Calculated properties

According to DFT-PBE, the (010) surface plane of WMo [#65] (9.0 Å thin film) has an avg. NN distance r_NN of 2.678 Å, a slab thickness between the outermost nuclei of 6.614 Å and a minimum atomic pair distance r_min of 2.657 Å.

According to DFT-PBE, the point defect P_Si (site 5 of 6) in NbSi₆C₇ [#160] (4.17% P-doped) has a N(E) within ~0.4 eV of E_F of 0.172 states/eV per atom.

According to DFT-PBE, NiB [Cmcm] has a N(E) within ~0.4 eV of E_F of 0.311 states/eV per atom.

At the DFT-PBE level, Zn₂STe [#160] shows a unit-cell parameter a of 4.111 Å and a c-axis lattice parameter of 20.15 Å.

According to DFT-r2SCAN, Hf₅CN₄ [#166] has a N(E) within ~0.4 eV of E_F of 0.271 states/eV per atom.

At the PET-OMAD-S (machine-learned potential) level, a two-dimensional structure of W₃SSe₅ shows an enthalpy of formation of -0.63 eV/atom.

According to DFT-PBEsol, Al substituting for Si (next to 4 Si) in CSi3 [P-4m2] (1 in 24) has a unit-cell parameter a of 3.360 Å, a c-axis lattice parameter of 5.137 Å, an average distance from the impurity site to the 4 nearest atoms of 2.379 Å and a volume change per atom of -0.548 %.

At the PBE+D3(BJ) level, a two-dimensional structure of InGaSe₂ [#160] (3 layers thick) shows a cleaving energy of 0.32 J m-2.

According to DFT-PBEsol, Ca6SiCO2 [Fm-3m] has a V/N of 19.2 Å^3/atom.

At the GFN1-xTB (tight binding) level, a sheet of Nb2Se3S (remark: doubtful: the cell and its end members may not have kept one structure) shows a mixing enthalpy ΔH_mix with respect to NbS₂ and NbSe₂ in the same 2D structure of -10.50 meV per atom.

At the MACE-MPA-0 (machine-learned potential) level, the point defect Zr_Bi in LaBiAl₂O₆ [#155] (sublattice concentration 1/4) shows a substitution energy E_sub of -3.86 eV.

At the rev-vdW-DF2 level, Sb₃GaSe₄Te₂ [#8] shows an enthalpy of formation of -0.23 eV/atom.